First-principles data

| Compound | Space group | measured | Method | Elastic shear modulus [GPa] | E-modulus [GPa] | Poisson ratio | Density [g/cm^3] | Hydrostatic bulk modulus [GPa] | A^U |
|---|---|---|---|---|---|---|---|---|---|
| DyOsB4 | Pbam | - | DFT (r2SCAN) | 196 | 466 | 0.19 | 10.8 | 248 | 0.05 |
| Ba2CaMg3 | P4/mmm | - | DFT (r2SCAN) | 11.7 | 29.2 | 0.24 | 2.81 | 19.0 | 2.2 |
| Mg2AgZn | Pmmm | - | DFT (r2SCAN) | 28.0 | 73.3 | 0.31 | 5.21 | 64.1 | 5.5 |
| C10H10CoN4O4 | P21/c | - | r2SCAN+rVV10 | 14.8 | 38.9 | 0.32 | 2.10 | 30.3 | 2.6 |
| Cs2RbYF6 | Fm-3m | - | DFT (r2SCAN) | 11.8 | 31.5 | 0.34 | 4.09 | 32.0 | 4.4 |
| tetragonal CsAuI3 perovskite | I4/mmm | - | r2SCAN+rVV10 | 7.2 | 18.9 | 0.31 | 5.83 | 16.5 | 1.7 |
| V2MoRu5 | Fmm2 | - | DFT (r2SCAN) | 85.8 | 233 | 0.36 | 10.6 | 277 | 1.6 |
| MgPd2Pt | P4/mmm | - | DFT (r2SCAN) | 49.3 | 134 | 0.36 | 11.8 | 162 | 1.2 |
| ScAlCO | P6_3mc | - | DFT (r2SCAN) | 128 | 312 | 0.22 | 3.58 | 185 | 0.04 |
| Ni3AuC | Pm-3m | - | DFT (r2SCAN) | 71.8 | 194 | 0.35 | 11.6 | 222 | 0.29 |
| TeSO5 | P-1 | - | r2SCAN+rVV10 | 25.7 | 65.0 | 0.26 | 4.26 | 41.9 | 1.4 |
| HfSnF6 | P2/c | - | r2SCAN+rVV10 | 27.5 | 69.9 | 0.27 | 6.41 | 40.2 | 1.7 |
| Sm2Cr2Fe15 | R-3m | - | DFT (r2SCAN) | 68.8 | 176 | 0.28 | 7.79 | 133 | 0.07 |
| Li2ZnGe | P63/mmc | Li2ZnGe (low-temperature β, Li2ZnSi type, P-3m1): density = 3.77 g/cm³ (X-ray density, X-ray diffraction) | DFT (r2SCAN) | 42.0 | 97.1 | 0.15 | 3.90 | 43.6 | 0.82 |
| La2Ir3PdAl4 | P-4m2 | - | DFT (r2SCAN) | 32.3 | 89.5 | 0.39 | 9.34 | 130 | 0.19 |
| CaMgPtIn | Amm2 | - | DFT (r2SCAN) | 30.4 | 78.7 | 0.29 | 6.92 | 63.3 | 0.78 |
| Zn2TeS | Cm | - | DFT (r2SCAN) | 29.7 | 76.8 | 0.29 | 5.08 | 61.3 | 0.76 |
| NbIr5 | Cmmm | - | DFT (r2SCAN) | 210 | 523 | 0.25 | 19.9 | 344 | 0.24 |
| MnBr2 | P-3m1 | density = 4.38 g/cm³ (hexagonal), bulk modulus = 18.7 GPa | r2SCAN+U+rVV10 | 11.8 | 30.1 | 0.27 | 4.42 | 19.6 | 2.4 |
| Mg2CoAuN | P4/mmm | - | DFT (r2SCAN) | 67.1 | 169 | 0.26 | 7.75 | 113 | 0.32 |
| VOF2 | C2 | VOF2 (phase not stated): density = 3.396 g/cm³ (293 K, pycnometry) | r2SCAN+U | 43.0 | 88.3 | 0.03 | 3.49 | 25.0 | 2.3 |
| YScGe2O7 | C2 | - | DFT (r2SCAN) | 47.0 | 126 | 0.35 | 4.51 | 130 | 2.2 |
| MgNiF4 | I4_1md | - | r2SCAN+U | 48.8 | 128 | 0.31 | 4.00 | 114 | 1.7 |
| C20H22O4 | C2 | - | r2SCAN+rVV10 | 4.8 | 12.6 | 0.32 | 1.34 | 11.6 | 1.5 |
| HfV2B6 | P6/mmm | - | DFT (r2SCAN) | 236 | 550 | 0.16 | 7.47 | 270 | 0.18 |
| Co3PdAl4 | P4/mmm | - | DFT (r2SCAN) | 104 | 261 | 0.25 | 6.68 | 175 | 0.48 |
| VCo4Ga5 | P4/mmm | - | DFT (r2SCAN) | 89.7 | 226 | 0.26 | 8.62 | 157 | 0.66 |
| AuInO2 | P6_3/mmc | - | DFT (r2SCAN) | 35.9 | 99.4 | 0.38 | 9.68 | 132 | 3.1 |
| Ba2Zn3AlSn4 | P-4m2 | - | DFT (r2SCAN) | 29.1 | 73.2 | 0.26 | 6.21 | 50.3 | 0.91 |
| PrAuSb2 | P4/nmm | - | r2SCAN+rVV10 | 33.6 | 88.0 | 0.31 | 9.49 | 76.8 | 0.29 |
| NbFeAs | F-43m | - | DFT (r2SCAN) | 105 | 269 | 0.28 | 8.18 | 202 | 0.02 |
| SrY5Te6 | C2/m | - | r2SCAN+rVV10 | 28.3 | 73.8 | 0.30 | 6.00 | 62.4 | 4.2 |